Within r2SCAN+U, the copper chromium titanium oxide CuCrTiO₄ (Cm) is found to have a calculated VBM–CBM gap of 1.1 eV.